DFT results

crystal  system  method  remark  Arrhenius activation energy of molecular desorption (250 °C) [eV]  log10 of the rate constant of molecular desorption in s⁻¹ (150 °C)  log10 of the rate constant of molecular desorption in s⁻¹ (250 °C)  log10 of the rate constant of molecular desorption in s⁻¹ (350 °C)
amorphous SiO2 with 4.1 OH per nm²  bis(ethylcyclopentadienyl)ruthenium adsorbed on a full inhibitor layer of butyl(dimethylamino)dimethylsilane (bound by SiMe2(nBu)(NMe2) + H* → SiC6H15* + C2H7N; 2.1 per nm²), 1.45 nm² cell  transition-state theory on ωB97M-V//r²SCAN+rVV10  not checked against measurements; one patch of a glass that a learned potential made; the slab has a lower form; with estimated vibrations  0.75  9.3  11.1  12.2